Calculated properties

crystal, space group, case, functional, remark, formation energy E_f [eV]
ZrMoN2, P-6m2, "neutral N vacancy, 36-atom cell, from the pure elements", WC, doubtful: it includes the strain energy of another functional's geometry, 3.1
cubic barium stannate, "Pm-3m, #221", "neutral barium vacancy, 35-atom cell, μ_i = μ_i(pure element)", PBE+D3(BJ), doubtful: it includes the strain energy of another functional's geometry, 9.6
HfZrGe2O8, I-4, "neutral O vacancy (site 1 of 2), 24-atom cell, from the pure elements", DFT (PBE), doubtful: it includes the strain energy of another functional's geometry, 3.6
NbW2MoS8, "P3m1, #156", "neutral niobium antisite on the tungsten site (site 2 of 2), 36-atom cell, μ_i = μ_i(pure element)", PET-OMAD-S (machine-learned potential), doubtful: it includes the strain energy of another functional's geometry, -0.9
Ge5SiN8, I-4, "neutral N interstitial, 28-atom cell, from the pure elements", DFT (r2SCAN), -, 4.2
9R-ZnS, R3m, "neutral Zn vacancy (site 1 of 3), 24-atom cell, S-rich", SevenNet-0 (machine-learned potential), -, 1.8
HgBa2CuO4, P4/mmm, "neutral O interstitial, 32-atom cell, from the pure elements", DFT (PBEsol), -, 0.0
LiNbO3-type lithium tantalate, -, "neutral lithium vacancy, 40-atom cell, μ_i = μ_i(pure element)", DFT (PBE), -, 4.9
SrRuBi2, "C2/m, #12", "neutral ruthenium vacancy, 32-atom cell, μ_i = μ_i(pure element)", DFT (PBEsol), doubtful, -0.4
Hf2CO, "R-3m, #166", "neutral oxygen vacancy, 28-atom cell, μ_i = μ_i(pure element)", DFT (PBEsol), -, 4.5
silicon carbide (SiC), "I4/mmm, #139", "neutral carbon vacancy, biaxially strained by +2% in the (001) plane, supercell of 32 atoms, silicon-rich", DFT (PBEsol), -, 1.1
cubic CaTiO3, Pm-3m, "neutral Ti-on-Ca antisite, 40-atom cell, from the pure elements", SevenNet-0 (machine-learned potential), -, 4.3
CaPdPb, "P-62m, #189", "neutral palladium vacancy (next to 3 Ca and 6 Pb), 27-atom cell, μ_i = μ_i(pure element)", DFT (r2SCAN), -, 1.3
Pt3Au, "C2/c, #15", "neutral gold vacancy, supercell of 32 atoms, under platinum-rich conditions", DFT (PBEsol), -, 1.1
yttrium indium oxide (YInO3), "R32, #155", "neutral yttrium vacancy, 30-atom cell, μ_i = μ_i(pure element)", MACE-MPA-0+D3(BJ) (machine-learned potential), -, 13.0
ordered Ga0.5Al0.5As, "Cm, #8", "neutral arsenic vacancy (site 2 of 6), 36-atom cell, μ_i = μ_i(pure element)", DFT (r2SCAN), -, 4.3
GeSi2N4, "Cc, #9", "neutral germanium vacancy, 28-atom cell, μ_i = μ_i(pure element)", TPSS, doubtful: it includes the strain energy of another functional's geometry, 7.8
HfZrSi2O8, I-4m2, "neutral Hf-on-Si antisite (site 2 of 2), 36-atom cell, from the pure elements", DFT (PBEsol), doubtful: it includes the strain energy of another functional's geometry, 0.1
orthorhombic tridymite (SiO2), C2221, "neutral Cu interstitial, 36-atom cell, Si-rich", DFT (PBE), doubtful: it includes the strain energy of another functional's geometry, 3.8
ordered ZnS0.5Se0.5, "P3m1, #156", "neutral zinc vacancy (next to 1 S and 3 Se), 36-atom cell, μ_i = μ_i(pure element)", DFT (PBEsol), -, 3.2
InGa2SbBi2, P3m1, "neutral Bi vacancy (next to 3 Ga and 1 In), 24-atom cell, from the pure elements", LAK, doubtful: it includes the strain energy of another functional's geometry, 1.8
B2 MnPd, -, "neutral manganese antisite on the palladium site, supercell of 32 atoms, under palladium-rich conditions", DFT (PBE), -, 1.8
ordered Sn0.2Si0.8C, "R3m, #160", "neutral silicon antisite on the carbon site (site 2 of 5), 40-atom cell, μ_i = μ_i(pure element)", DFT (PBE), doubtful: it includes the strain energy of another functional's geometry, 4.6
In4TeSeS2, P3m1, "neutral Se vacancy, 32-atom cell, from the pure elements", PBE+D4, doubtful: it includes the strain energy of another functional's geometry, 2.3
ordered Sn0.5Ge2.5N4, "Pm, #6", "neutral nitrogen vacancy (site 7 of 8), 28-atom cell, μ_i = μ_i(pure element)", DFT (PBE), doubtful: it includes the strain energy of another functional's geometry, 1.9
ordered Ge0.25Si0.75, "Pmma, #51", "neutral germanium vacancy, supercell of 32 atoms, under silicon-rich conditions", DFT (LDA), doubtful: it includes the strain energy of another functional's geometry, 3.6
Ga8Se7S, P3m1, "neutral Se vacancy (site 4 of 7), 48-atom cell, from the pure elements", PET-OMAD-S+D3(BJ) (machine-learned potential), -, 2.7
Na3AgS2, "Ibam, #72", "neutral silver antisite on the sodium site (site 1 of 2), 24-atom cell, μ_i = μ_i(pure element)", DFT (PBE), doubtful: it includes the strain energy of another functional's geometry, 1.7
ordered Sn0.1Si0.9, "Cm, #8", "neutral tin antisite on the silicon site (site 6 of 9), supercell of 30 atoms, under silicon-rich conditions", revTPSS, doubtful: it includes the strain energy of another functional's geometry, -0.3
ordered AlAs0.25Sb0.75, "I-42m, #121", "neutral antimony antisite on the arsenic site, 32-atom cell, μ_i = μ_i(pure element)", DFT (PBEsol), -, 0.6
NiAs-type SnCu, -, "neutral interstitial hydrogen, supercell of 32 atoms, under copper-rich conditions", PBE+D3(BJ), doubtful: it includes the strain energy of another functional's geometry, 0.9
manganese chromite (MnCr2O4), "I4_1md, #109", "neutral oxygen vacancy (site 2 of 2), 28-atom cell, μ_i = μ_i(pure element)", DFT (PBEsol), -, 4.8